First-principles data

crystal & system & method & remark & result \\
\hline
bare Ru(0001) surface & reaction [C2H5S]* + HfCl4 → Cl* + [C2H5S]HfCl3 at a full inhibitor layer of diethyl sulfide (bound by Et2S → C2H5S* + C2H5*; 2.5 per nm²), 1.57 nm² cell & rev-vdW-DF2//r2SCAN+rVV10 & not checked against measurements; the separated products may be too high & net reaction energy with reactants and products at infinite separation 1.10 eV \\
c-In$_2$O$_3$ & P$_{O}$, charge +5, P relaxed off the site, like an interstitial beside a vacancy, no free-carrier scattering, 1e20 defects/cm³ & r2SCAN + T-matrix and Boltzmann transport & this method missed its lab check on dopants that give free carriers; the defect's scattering is probably a little low; may not be converged in the phonon mesh; rough, as an atom is too loosely held to be harmonic & κ$_L$ reduction at 300 K 59 %; defect contribution to the thermal resistivity at 300 K 110 m K/kW \\
bare Cu(111) & reaction Ru(tmm)(CO)3 → Ru(tmm)(CO)2* + CO* (Ru(tmm)(CO)3 = tricarbonyl(trimethylenemethane)ruthenium) at a full inhibitor layer of pyridine (bound by pyridine → C5H4N* + ½ H2; 4.7 per nm²), less one molecule per cell,, 1.48 nm² cell, gas at 10 Pa & transition-state theory on optB88-vdW//r2SCAN+rVV10 & not checked against measurements; an unconfirmed saddle; the inhibitors move aside, over an unknown barrier; the product can fall back, so it assumes a further step that takes 1 s; with estimated vibrations & lg(r$_{net}$ / s⁻¹) per site, competing pathways excluded, T = 150 °C -27.2; lg(r$_{net}$ / s⁻¹) per site, competing pathways excluded, T = 250 °C -24.6; lg(r$_{net}$ / s⁻¹) per site, competing pathways excluded, T = 350 °C -22.7 \\
freestanding (110)-oriented tetragonal Hf$_{0.5}$Zr$_{0.5}$O$_2$ (P42/nmc) thin film with a thickness of 6 cation layers & indexed on a 3.6 × 3.6 × 5.2 Å cell, Hf and Zr in alternate planes, with 2 NH3 taken up on each face per 26 Å² cell & HSE06 on r2SCAN+rVV10 geometries & not checked against measurements; it may have no barrier to the lower form; sensitive to the arrangement of H; only metastable; the k-mesh can miss a band edge & E$_{vac}$ − E$_{VBM}$ averaged over both surfaces 5.54 eV; EA (average of both surfaces) 0.75 eV; calculated band gap E$_g$ (counting any surface states) 4.79 eV \\
gaseous Co(tfac)3 & tfac: trifluoroacetylacetonato & PBE0-D3(BJ) & - & Co-O bond length (central atom to ligand) 1.873 angstrom; IAO charge on the central Co 1.35 e; net atomic charge of the central cobalt atom by Bader partitioning 1.58 e \\
amorphous InGaZnO4 & O atom (bonded to 1 Ga and 3 Zn at 1.86 to 2.03 Å), defect-free, quenched sample 7 & HSE06 on r2SCAN geometries & such values missed their lab check; a learned potential made the glass & ¹⁷O quadrupole coupling constant (C_Q) -2.80 MHz \\
free pair of neutral scandium and bismuth atoms & lowest electronic state found, head-on collision, by centre-of-mass energy & scalar-relativistic MP2 & not checked against measurements & r$_{min}$(E = 300 eV) 0.904 angstrom; r$_{min}$(E = 1000 eV) 0.652 angstrom; r$_{min}$(E = 3000 eV) 0.4613 angstrom \\
gas-phase dissociation Al(tBu)⁺ → Al⁺ + tBu & - & ωB97M-V//ωB97X-D3(BJ) & not checked against measurements & dissociation energy (T = 0 K) 1.26 eV \\